| Crystal | Symmetry | Functional | Bulk modulus [GPa] |
|---|---|---|---|
| Ca₂In₂NSr₂ | #141 | GGA-PBEsol | 42 |
| Y2Ta2C3 | C2/m | SevenNet-0 (machine-learned potential) | 133 |
| Cu₂NiPt | #119 | GGA-PBEsol | 213 |
| CoPt | I41/amd | GGA-PBEsol | 252 |
| Al₂CoHf | #63 | GGA-PBEsol | 146 |
| AlAs₂Ga₂N | #156 | GGA-PBEsol | 83 |
| Ba2InGa3O8 | R-3m | r²SCAN | 134 |
| Ni2CuIn | I4/mmm | GGA-PBEsol | 165 |